Simulation summary

At the r2SCAN meta-GGA level, the antiphase domain boundary on (110) in indium(III) antimonide in F-43m (after a lateral shift from the ideal structure) shows a normal displacement across the fault (positive for expansion) of 0.035 Å.
At the r2SCAN meta-GGA level, a sodium interstitial defect in wurtzite aluminum nitride in P63mc (in the q = +1 charge state) shows an on-site spring constant k_min of sodium in the most compliant direction of 14.3 eV/Å², an on-site force constant of Na along the intermediate principal axis of 20.0 eV/Å² and a Na self-force constant along the stiffest principal axis of 20.0 eV/Å².
At the harmonic transition-state theory on RPBE//rev-vdW-DF2 level, the reaction Mo((CH3)3CN)(N(CH3)2)* → Mo(N(CH3)2)* + (CH3)3CN* on Si-terminated Mo3Si(110) (remark: the barrier may be too low, as DFT didn't follow the whole path) shows a log10 of the forward rate constant in s⁻¹ at 200 °C of 2.0, a log10 of the forward rate constant in s⁻¹ at 300 °C of 4.0, a log10 of the forward rate constant in s⁻¹ at 400 °C of 5.4 and a log10 of the site-normalized backward rate constant in s⁻¹ at unit coverages, 300 °C of 7.5.
At the r2SCAN molecular dynamics level, the Si PKA in silicon in Fd-3m (E_PKA = 10.9 eV, single run, coordination 4 Si, 144-atom box, 0 K, recoil angle ≈3° to [-1-1-1] and 69° to a PKA-to-neighbor bond vector, impact parameter b = 2.0 Å for Si 4.0 Å ahead) (remark: from the last frame, without relaxing) shows a number of surviving Si vacancies of 1, a number of surviving interstitials, off-site atoms and antisites of 1, a number of replacement atoms (excluding antisites) of 0.00 and a final distance of the primary recoil atom from its original lattice site of 4.9 Å.